With PBEsol ΔSCF on r²SCAN+rVV10 geometries, we obtain for an O atom (in CH5O3Si; bonded to O and Si) of the adsorbed product of the step O-SiH2Me* + O3 → O-SiHMe(OOOH)* (earlier: SiH3Me binds at O-H and loses H as H2) on hydroxylated α-cristobalite SiO2(101) (single silanols, 4.9 OH/nm²) (coverage 0.61 per nm²) (remark: its lab check passed, but had no case like this; the product may have lower forms) an O 1s core ionization energy (relative to the vacuum level of the surface with no adsorbate, calibrated using one experimental peak) of 538.59 eV and an O 1s relative binding energy (substrate line set to zero) of 0.65 eV.
Calculations on a surface O atom (bonded to H and 3 Hf; 3.3 Å below the adsorbate-free surface's top heavy atom) beside reacted HBr (split into Br (on Hf) and H (on O)) on amorphous HfO2 with 6.7 F per nm² (coverage 0.84 per nm²) with r²SCAN ΔSCF on r²SCAN+rVV10 geometries (remark: its lab check passed, but had no case like this; one small patch, and a learned potential made the glass; the surface is metastable, as it has a lower form; other products may be lower) yield an O 1s core ionization energy (relative to the vacuum level of the surface with no adsorbate, calibrated using one experimental peak) of 537.99 eV, an O 1s relative binding energy (substrate line set to zero) of 2.36 eV, an O 1s XPS shift due to initial-state effects, measured from the substrate's own peak of 1.36 eV and an O 1s final-state shift vs. the substrate line of 1.00 eV.
With PBEsol ΔSCF on r²SCAN+rVV10 geometries, we obtain for an O atom (bonded to H and O, and to W of the surface) of intact adsorbed H2O2 on bare W(110) surface (coverage 0.88 per nm²) (remark: its lab check passed, but had no case like this; at best metastable, as a reacted form is lower) an O 1s core-level binding energy relative to E_F (calibrated against one experimental peak) of 533.12 eV.
With r²SCAN ΔSCF on r²SCAN+rVV10 geometries, we obtain for a surface O atom (bonded to H and Ta, and to Ti of the adsorbate; donating an H bond to O; 1.2 Å below the adsorbate-free surface's top heavy atom) beside the adsorbed product of the step O-H* + TiCl4 → O-TiCl3* + HCl on OH-terminated amorphous Ta2O5 (4.7 OH nm⁻²) (coverage 0.79 per nm²) (remark: its lab check passed, but had no case like this; one small patch, and a learned potential made the glass; the surface is metastable, as it has a lower form; the product may have lower forms) an O 1s core ionization energy (relative to the vacuum level of the surface with no adsorbate, calibrated using one experimental peak) of 536.11 eV, an O 1s relative binding energy (substrate line set to zero) of 0.88 eV, an O 1s XPS shift due to initial-state effects, measured from the substrate's own peak of 0.23 eV and an O 1s final-state shift vs. the substrate line of 0.65 eV.
With PBEsol ΔSCF on r²SCAN+rVV10 geometries, we obtain for a surface O atom (bonded to Ru, and to Ti of the adsorbate; 0.8 Å above the adsorbate-free surface's top heavy atom) beside reacted TiBr4 (split into Br3Ti (on O and Ru) and Br (on Ru)) on Ru(0001) surface with a 1/4 ML p(2×2) oxygen adlayer in hcp hollow sites (coverage 0.99 per nm²) (remark: its lab check passed, but had no case like this; other products may be lower) an O 1s core-level binding energy relative to E_F (calibrated against one experimental peak) of 529.93 eV.
Calculations on an O atom (in CH3O3S; bonded to S) of the adsorbed product of the step OH* + MeSO3H → O3SMe* + H2O on hydroxyl-covered anatase TiO2(001) with a terminal OH density of 4.7 × 10¹⁴ cm⁻² (coverage 0.78 per nm²) with r²SCAN ΔSCF on r²SCAN+rVV10 geometries (remark: its lab check passed, but had no case like this; the real surface's full reconstruction is left out; the product may have lower forms) yield an O 1s core ionization energy (relative to the vacuum level of the surface with no adsorbate, calibrated using one experimental peak) of 537.47 eV, an O 1s relative binding energy (substrate line set to zero) of 1.82 eV, an O 1s XPS shift due to initial-state effects, measured from the substrate's own peak of -0.16 eV and an O 1s final-state shift vs. the substrate line of 1.98 eV.
With r²SCAN ΔSCF on r²SCAN+rVV10 geometries, we obtain for an O atom (in C6O5W; bonded to C, and to Al of the surface; O-C 1.28 Å, O-surface Al 1.90 Å) of reacted W(CO)6 (split into C6O5W (on Al and N) and O (on Al)) on bare AlN(10-10) (coverage 1.08 per nm²) (remark: its lab check passed, but had no case like this; other products may be lower) an O 1s core ionization energy (relative to the vacuum level of the surface with no adsorbate, calibrated using one experimental peak) of 536.91 eV.
Calculations on a surface O atom (bonded to H and Ge, and to Hf of the adsorbate; 0.1 Å above the adsorbate-free surface's top heavy atom) beside reacted HfCl4 (split into Cl3HHfO (with OH from the slab, on O) and Cl (on Ge)) on Ge(100)-(2×1):H,OH with one of each on every dimer and all OH along the same edge of the row (coverage 0.78 per nm²) with PBEsol ΔSCF on r²SCAN+rVV10 geometries (remark: its lab check passed, but had no case like this; other products may be lower) yield an O 1s core ionization energy (relative to the vacuum level of the surface with no adsorbate, calibrated using one experimental peak) of 536.99 eV.
With PBEsol ΔSCF on r²SCAN+rVV10 geometries, we obtain for an O atom (bonded to Ru; one of 2 alike) of intact adsorbed RuO4 on H-terminated Si(110) (one H per top-layer Si atom) (coverage 0.80 per nm²) (remark: its lab check passed, but had no case like this; at best metastable, as a reacted form is lower; a bond of the surface opens; less sure, as electrons probably drifted into a level that the hole pulls down) an O 1s core ionization energy (relative to the vacuum level of the surface with no adsorbate, calibrated using one experimental peak) of 535.19 eV.
With r²SCAN ΔSCF on r²SCAN+rVV10 geometries, we obtain for an O atom (bonded to Mo) of intact adsorbed MoO2Cl2 on bare Si0.5Ge0.5(100), with buckled dimers (p(2×2)) (coverage 0.82 per nm²) (remark: its lab check passed, but had no case like this; one random arrangement of the alloy; at best metastable, as a reacted form is lower; less sure, as electrons probably drifted into a level that the hole pulls down) an O 1s core ionization energy (relative to the vacuum level of the surface with no adsorbate, calibrated using one experimental peak) of 535.99 eV.
Calculations on an O atom (in C2CoNO3; bonded to N) of reacted Co(CO)3(NO) (split into C2CoNO3 (on Ir) and CO (on Ir)) on bare Ir(111) surface (coverage 0.98 per nm²) with PBEsol ΔSCF on r²SCAN+rVV10 geometries (remark: its lab check passed, but had no case like this; other products may be lower) yield an O 1s core-level binding energy relative to E_F (calibrated against one experimental peak) of 531.45 eV.
Calculations on an O atom (bonded to Mo) of intact adsorbed MoO2Cl2 on clean β-Ga2O3(010) slab (coverage 0.73 per nm²) with r²SCAN ΔSCF on r²SCAN+rVV10 geometries (remark: its lab check passed, but had no case like this; the surface is metastable, as it has a lower form; at best metastable, as a reacted form is lower; less sure, as electrons probably drifted into a level that the hole pulls down) yield an O 1s core ionization energy (relative to the vacuum level of the surface with no adsorbate, calibrated using one experimental peak) of 536.91 eV, an O 1s relative binding energy (substrate line set to zero) of 0.57 eV and an O 1s final-state shift vs. the substrate line of -0.68 eV.
Calculations on a surface O atom (bonded to H and Si, and to Al of the adsorbate; donating an H bond to N; 0.1 Å below the adsorbate-free surface's top heavy atom) beside intact adsorbed AlMe3 on OH- and NH-covered beta-phase Si3N4(0001) (6.0 and 6.0 per nm², respectively) (coverage 0.67 per nm²) with HSE06 ΔSCF on r²SCAN+rVV10 geometries (remark: its lab check passed, but had no case like this; the surface is metastable, as it has a lower form) yield an O 1s core ionization energy (relative to the vacuum level of the surface with no adsorbate, calibrated using one experimental peak) of 538.43 eV.
Calculations on an O atom (in C5H7O2; bonded to C, and to Y of the surface) of reacted acetylacetone (enol) (split into C5H7O2 (on Y) and H (on O)) on surface-fluorinated bixbyite Y2O3(111) (3.1 F_br/nm²) (coverage 0.52 per nm²) with PBEsol ΔSCF on r²SCAN+rVV10 geometries (remark: its lab check passed, but had no case like this; other products may be lower) yield an O 1s core ionization energy (relative to the vacuum level of the surface with no adsorbate, calibrated using one experimental peak) of 536.33 eV and an O 1s relative binding energy (substrate line set to zero) of 2.11 eV.
Calculations on a surface O atom (bonded to 2 La, and to Hf of the adsorbate; accepting an H bond from O; 0.1 Å above the adsorbate-free surface's top heavy atom) beside the adsorbed product of the step O-H* + O-Hf(C5H5)(NMe2)2* → (O)2Hf(C5H5)(NMe2)* + HNMe2 (earlier: HfCp(NMe2)3 binds at O-H and loses NMe2 as HNMe2) on hydroxylated hexagonal La2O3(0001) with a surface OH concentration of 10.0 × 10¹⁴ cm⁻² (coverage 0.83 per nm²) with r²SCAN ΔSCF on r²SCAN+rVV10 geometries (remark: its lab check passed, but had no case like this; one of several forms of this termination; the surface is metastable, as it has a lower form; the product may have lower forms; a little less sure, as it converged slowly) yield an O 1s core ionization energy (relative to the vacuum level of the surface with no adsorbate, calibrated using one experimental peak) of 533.10 eV.
With LAK ΔSCF on r²SCAN geometries, we obtain for an O atom (bonded to 2 W at 1.99 to 2.11 Å and 1 Hf at 2.04 Å; 2.9 Å from the defect's centre; 1.3 Å outside the electrode's outer plane that the polarization points away from) at N on O's site (1.3 Å outside the electrode's outer plane that the polarization points away from) in a stack of orthorhombic Hf0.5Zr0.5O2 between W(001) electrodes with 6.0 more O per nm² (remark: atoms' shifts narrowly missed their lab check; one small model of the interface; the stack has a lower, rebuilt form; the oxide's binding energies are probably too high) an O 1s BE (vs. E_F, calibrated to one measured line) of 529.99 eV.
With r²SCAN ΔSCF on r²SCAN+rVV10 geometries, we obtain for a surface O atom (bonded to 2 Al, and to Zr of the adsorbate; 0.2 Å above the adsorbate-free surface's top heavy atom; one of 2 alike) beside intact adsorbed ZrCl4 on bare a-Al2O3 surface (coverage 0.90 per nm²) (remark: its lab check passed, but had no case like this; one small patch, and a learned potential made the glass; at best metastable, as a reacted form is lower) an O 1s core ionization energy (relative to the vacuum level of the surface with no adsorbate, calibrated using one experimental peak) of 536.70 eV, an O 1s relative binding energy (substrate line set to zero) of -0.18 eV, an O 1s XPS shift due to initial-state effects, measured from the substrate's own peak of 0.21 eV and an O 1s final-state shift vs. the substrate line of -0.39 eV.
Calculations on a surface O atom (bonded to H and Ga; accepting 2 H bonds from O, donating an H bond to F; 0.1 Å below the adsorbate-free surface's top heavy atom) beside reacted MoF6 (turned into F6MoO (with O from the slab, on Ga)) on GaN(0001), with OH on three in four of the top Ga atoms and H2O on the rest (coverage 0.95 per nm²) with PBEsol ΔSCF on r²SCAN+rVV10 geometries (remark: its lab check passed, but had no case like this; the slab has an unscreened polarization field; the surface is metastable, as it has a lower form; the slab's own field lowers the top's lines by roughly 0.2 eV against the substrate's; other products may be lower) yield an O 1s core ionization energy (relative to the vacuum level of the surface with no adsorbate, calibrated using one experimental peak) of 536.14 eV.
With RPBE ΔSCF on r²SCAN+rVV10 geometries, we obtain for an O atom (bonded to C; O-C 1.14 Å) of intact adsorbed Mo(CO)6 on clean C54 TiSi2(001) surface (coverage 0.64 per nm²) (remark: its lab check passed, but had no case like this; the thin slab distorts; the surface is metastable, as it has a lower form; at best metastable, as a reacted form is lower) an O 1s core-level binding energy relative to E_F (calibrated against one experimental peak) of 532.81 eV.
With RPBE ΔSCF on r²SCAN+rVV10 geometries, we obtain for an O atom (in O3Ru; bonded to Ru, and to Si of the surface; O-Ru 2.01 Å, O-surface Si 1.62 Å) of reacted RuO4 (split into O3Ru (on Co and Si) and O (on Co and Si)) on Si-terminated bare CoSi2(111) surface (outermost trilayer Si-Co-Si) (coverage 0.91 per nm²) (remark: its lab check passed, but had no case like this; other products may be lower) an O 1s core-level binding energy relative to E_F (calibrated against one experimental peak) of 529.35 eV.
Calculations on a surface O atom (bonded to 3 Zn, and to B of the adsorbate; 0.1 Å above the adsorbate-free surface's top heavy atom) beside reacted BCl3 (split into BCl2 (on O and Zn) and Cl (on Zn)) on bare wurtzite ZnO(10-10) (coverage 0.75 per nm²) with r²SCAN ΔSCF on r²SCAN+rVV10 geometries (remark: its lab check passed, but had no case like this; other products may be lower) yield an O 1s core ionization energy (relative to the vacuum level of the surface with no adsorbate, calibrated using one experimental peak) of 537.50 eV, an O 1s relative binding energy (substrate line set to zero) of 2.04 eV, an O 1s XPS shift due to initial-state effects, measured from the substrate's own peak of 1.28 eV and an O 1s final-state shift vs. the substrate line of 0.76 eV.
With PBEsol ΔSCF on r²SCAN+rVV10 geometries, we obtain for an O atom (in ClMoO2; bonded to Mo, and to Co of the surface) of the adsorbed product of the step MoO2Cl2 → MoO2Cl* + Cl* on bare Co(0001) (coverage 1.19 per nm²) (remark: its lab check passed, but had no case like this; the product may have lower forms) an O 1s core-level binding energy relative to E_F (calibrated against one experimental peak) of 530.23 eV.
Calculations on an O atom (bonded to C, and to Zr of the surface; O-C 1.27 Å, O-surface Zr 2.20 Å) of intact adsorbed W(CO)6 on clean monoclinic ZrO2(-111) surface (coverage 0.75 per nm²) with r²SCAN ΔSCF on r²SCAN+rVV10 geometries (remark: its lab check passed, but had no case like this) yield an O 1s core ionization energy (relative to the vacuum level of the surface with no adsorbate, calibrated using one experimental peak) of 536.21 eV, an O 1s relative binding energy (substrate line set to zero) of 1.06 eV, an O 1s XPS shift due to initial-state effects, measured from the substrate's own peak of 0.35 eV and an O 1s final-state shift vs. the substrate line of 0.71 eV.
With PBEsol ΔSCF on r²SCAN geometries, we obtain for an O atom (bonded to 4 Hf at 2.03 to 2.46 Å; 3.2 Å from the defect's centre; 4.5 Å into the amorphous HfO2 from the electrode's outer plane) at Cl on O's site (1.9 Å into the amorphous HfO2 from the electrode's outer plane) in a stack of amorphous HfO2 between Ti3AlC(001) electrodes (remark: atoms' shifts narrowly missed their lab check; one small model of the interface; the stack's own moments are left out; the oxide's binding energies are probably too high) an O 1s BE (vs. E_F, calibrated to one measured line) of 531.29 eV.
With PBEsol ΔSCF on r²SCAN+rVV10 geometries, we obtain for a surface O atom (bonded to 2 Ga; 1.0 Å below the adsorbate-free surface's top heavy atom) beside the adsorbed product of the step O-H* + O-Ta(NMe2)4* → (O)2Ta(NMe2)3* + HNMe2 (earlier: Ta(NMe2)5 binds at O-H and loses NMe2 as HNMe2) on amorphous InGaZnO4 with 6.9 OH per nm² (coverage 0.86 per nm²) (remark: its lab check passed, but had no case like this; one small patch, and a learned potential made the glass; the surface is metastable, as it has a lower form; the product may have lower forms) an O 1s core ionization energy (relative to the vacuum level of the surface with no adsorbate, calibrated using one experimental peak) of 535.03 eV and an O 1s relative binding energy (substrate line set to zero) of 0.38 eV.
Calculations on an O atom (bonded to C and Si, and to Al of the surface) of intact adsorbed Si(OEt)4 on bare Al(111) surface (coverage 0.91 per nm²) with r²SCAN ΔSCF on r²SCAN+rVV10 geometries (remark: its lab check passed, but had no case like this) yield an O 1s core-level binding energy relative to E_F (calibrated against one experimental peak) of 533.60 eV.
With RPBE ΔSCF on r²SCAN+rVV10 geometries, we obtain for an O atom (bonded to 3 Cu of the surface) of the adsorbed product of the step MoO2Cl2 → MoOCl2* + O* on bare Cu(111) surface (coverage 1.14 per nm²) (remark: its lab check passed, but had no case like this; not fully relaxed in its magnetic state; the product may have lower forms) an O 1s core-level binding energy relative to E_F (calibrated against one experimental peak) of 528.84 eV.
Calculations on an O atom (bonded to 1 Al at 1.71 Å and 1 Ta at 1.90 Å with an angle of 139°; 2.0 Å into the amorphous Al2O3 from the electrode's outer plane) in a stack of amorphous Al2O3 between TaN(001) electrodes with LAK ΔSCF on r²SCAN geometries (remark: atoms' shifts narrowly missed their lab check; one small model of the interface; the stack has a lower, rebuilt form; the oxide's binding energies are probably too high) yield an O 1s BE (vs. E_F, calibrated to one measured line) of 530.95 eV.
Calculations on an O atom (bonded to 2 Ti at 1.92 to 1.94 Å and 1 Hf at 2.10 Å; bonded to the added Ti; 2.0 Å into the monoclinic HfO2(010) from the electrode's outer plane) at Ti on Hf's site (2.9 Å into the monoclinic HfO2(010) from the electrode's outer plane) in a stack of TiN(001)/m-HfO2(010)/TiN(001) stack with 7.5 extra O atoms per nm² with PBEsol ΔSCF on r²SCAN geometries (remark: atoms' shifts narrowly missed their lab check; one small model of the interface; the oxide's binding energies are probably too high) yield an O 1s BE (vs. E_F, calibrated to one measured line) of 530.12 eV.